## am-InGaZnO₄ with a surface OH concentration of 6.9 per nm², surface O atom (bonded to Zn and Ga, and to Zr of the adsorbate; 0.6 Å below the adsorbate-free surface's top heavy atom) beside reacted Zr(NMe2)4 (turned into C8H25N4Zr (with H from the slab, on Ga and O)), 0.86 nm⁻² coverage
r2SCAN+rVV10 results
remark: one small patch, and a learned potential made the glass; the surface is metastable, as it has a lower form; other products may be lower
O–Zn bond length: 1.88 Å
O–Ga bond length: 1.94 Å
r(O_surf–Zr_ads): 2.08 Å

## (101) surface of α-cristobalite SiO₂ with a single-silanol density of 4.9 nm⁻², O atom (in C2H7HfO3Zn; bonded to Zn and Hf; accepting an H bond from O) of the adsorbed product of the step Hf-O-H* + ZnEt2 → Hf-O-ZnEt* + C2H6 (earlier: HfCl4 binds at O-H and loses Cl as HCl, then H2O replaces the grafted group's Cl with OH, releasing HCl (three times)), 0.61 nm⁻² coverage
r2SCAN+rVV10 results
remark: the product may have lower forms
O–Zn bond length: 1.86 Å
O–Hf bond length: 1.96 Å
acceptor···H separation in the H bond accepted from O–H: 1.60 Å
height h above the top non-H atom of the adsorbate-free slab: 1.1 Å